Calculated properties

We ran r2SCAN meta-GGA on Mn2 Si1 [No. 139] (remark: With all its spins parallel, the crystal lies 122 meV per spin above this order in r2SCAN, which is far less than in the model. So its spins don't follow the model, and none of these values can be relied on) and found that its average spin moment per Mn atom including induced moments is 2.66 Bohr magnetons.
We ran r2SCAN meta-GGA on CrNi2Cu [P4/mmm] and found that its average spin moment per Cr atom including induced moments is 2.41 Bohr magnetons.